Calculated properties

formula, space group, system, method, remark, ¹¹⁵In isotropic hyperfine constant [MHz], anisotropic ¹¹⁵In hyperfine interaction constant b (A∥ = a + 2b) [MHz]
bixbyite In2O3, Ia-3, "vacancy of In, charge 0, spin 1/2, on the In site with 6 O at a mean 2.19 Å, about C2 symmetry, nucleus: In with 6 O at 2.07 to 2.28 Å, 4.43 Å from the atom with the most spin, mean of 2 alike", HSE06, the isotropic part lacks core polarization, -2.07, 0.15
indium gallium zinc oxide, P2/m, "O_i center, Ga and Zn ordered in rows, charge +1, spin 1/2, about Cs symmetry, nucleus: In with 6 O at 2.09 to 2.27 Å, 2.99 Å from the atom with the most spin, mean of 2 alike", HSE06, the state is in doubt; the isotropic part lacks core polarization, -64.7, 6.31